Simulation summary

cubic Bi$_{25}$FeO$_{40}$ (space group P23) by r2SCAN+U (remark: has imaginary modes; without LO-TO splitting) -> maximum zone-center phonon frequency (no LO-TO splitting) 651 cm^-1
orthorhombic BaCu$_{3}$InS$_{4}$ (space group Ama2) by r²SCAN (remark: signs depend on the cell's orientation) -> NLO coefficient d33 -21.5 pm/V, NLO coefficient d31 -14.0 pm/V, NLO coefficient d32 -7.62 pm/V